DFT results

## entrance-channel complex of the gas-phase Ti(CH₃O)I₃ + CH₃OH → Ti(CH₃O)₂I₂ + HI protolysis, calculated as a singlet
ωB97X-D3(BJ) results
Ti–I distance (bond broken in the reaction): 2.62 angstrom
Mayer bond order (MBO) of the Ti–I bond cleaved during the reaction: 0.97
H–O distance (bond broken in the reaction): 0.97 angstrom
Mayer bond order (MBO) of the H–O bond cleaved during the reaction: 0.93
Ti–O separation for the bond created by the reaction: 2.19 angstrom
Mayer bond order (MBO) of the Ti–O bond created during the reaction: 0.33

## gas-phase conversion of Ti(OH)₂I₂ to Ti(OH)₃I via protonolysis by H₂O with release of HI
ωB97X-D3(BJ) results
length of the reacting Ti–I bond in the first reactant: 2.54 angstrom
Ti-I Mayer BO (reacting bond, reactant 1): 1.15
Hirshfeld partial charge on the Ti atom of the first reactant: 0.46 e
length of the hydrogen–oxygen bond that reacts in the second reactant: 0.96 angstrom
Mayer bond order (MBO) of the reactive H–O bond in the second reactant: 1.00